Computed values

| Compound | Space group | System | Theory | Surface energy per unit area [J m-2] |
|---|---|---|---|---|
| Nb2WO5I6 | C2 | (401) surface | r²SCAN+D4 | 0.2 |
| Cs4(OCN)Cl3(1 0 1) surface | I4mm | - | DFT-r2SCAN | 0.1 |